Simulation summary

1. LaCo4Ru intermetallic (space group Cmmm), (100) face: r2SCAN surface energy σ 1.81 J/m²
2. Sc2Te3 (space group R-3c), (0001) surface: r2SCAN+rVV10 surface energy σ 0.16 J/m²
3. Co5Ni intermetallic (space group P-62m), (21-30) face: r2SCAN surface energy σ 2.54 J/m²
4. titanium vanadium arsenide (TiVAs2) (space group P2_1/m), (10-1) face: PBEsol surface energy σ 1.48 J/m²